DFT results

compound	system	functional	remark	result
bilayer of α-In2Se3-type Ga2S3 (fourfold side down) sliding from AbBcA BaAcB to AbBcA CbBaC stacking	sites lettered from the bottom, anions in capitals	optB86b-vdW	not checked against measurements; this method probably binds layers somewhat too strongly	interlayer binding energy (in AbBcA BaAcB stacking) 19.86 meV/Å²
a parallel bilayer of WS2 sliding from AbA BcB to AbA CaC stacking	at -2% biaxial strain, sites lettered from the bottom, anions in capitals	rev-vdW-DF2	not checked against measurements; this method probably binds layers somewhat too strongly	interlayer adhesion energy 22.63 meV/Å^2; sliding barrier ΔE 14.11 meV per unit cell; interlayer slip barrier per unit interface area 1.688 meV/Å^2